First-principles data

At the r²SCAN level, Cd<sub>2</sub>CuS<sub>6</sub>Sb<sub>2</sub>Tl [I-42m, #121] shows a volume per atom of 25.3 Å^3/atom.
At the HSE level, CaPt2O5 [Cmcm] shows a volume per atom of 11.9 Å^3/atom.
According to r²SCAN, As<sub>4</sub>BeGa<sub>2</sub>Sn [I-42m, #121] has a volume per atom of 22.5 Å^3/atom.
At the r²SCAN level, As<sub>2</sub>GaInS<sub>2</sub>Zn<sub>2</sub> [Pm, #6] shows a volume per atom of 22.5 Å^3/atom.
At the r²SCAN level, Al<sub>2</sub>BeC<sub>2</sub> [I-42d, #122] shows a volume per atom of 10.0 Å^3/atom.
At the r²SCAN level, AuCu<sub>2</sub>Hf<sub>3</sub>Zr<sub>3</sub> [I4mm, #107] shows a volume per atom of 19.5 Å^3/atom.
According to r²SCAN, La<sub>2</sub>NiO<sub>6</sub>Ti [P-1, #2] has a volume per atom of 12.1 Å^3/atom.
At the r²SCAN level, Cs4HfZnBi2Te2 [Pccm] shows a volume per atom of 46.6 Å^3/atom.
According to HSE, Cd<sub>4</sub>O<sub>5</sub>Zn [R3m, #160] has a volume per atom of 15.4 Å^3/atom.
At the r²SCAN level, Au2InGaTe4 [I-4] shows a volume per atom of 33.6 Å^3/atom.
According to r²SCAN, AuIn<sub>4</sub>La [Cmcm, #63] has a volume per atom of 25.1 Å^3/atom.
According to r2SCAN+rVV10, As<sub>4</sub>CdGa<sub>2</sub>Sn [I-4, #82] has a volume per atom of 25.0 Å^3/atom.
According to r2SCAN+U, AlK<sub>6</sub>O<sub>6</sub>V [Cm, #8] has a volume per atom of 17.6 Å^3/atom.
At the r2SCAN+rVV10 level, Ba<sub>2</sub>Cu<sub>4</sub>Pr<sub>3</sub> [Immm, #71] shows a volume per atom of 30.2 Å^3/atom.
According to r2SCAN+rVV10, Ca<sub>4</sub>LiNaO<sub>2</sub>Sb<sub>2</sub> [I4/mmm, #139] has a volume per atom of 20.2 Å^3/atom.
At the GGA-PBEsol level, AsIr<sub>2</sub>Li [Fm-3m, #225] shows a volume per atom of 12.8 Å^3/atom.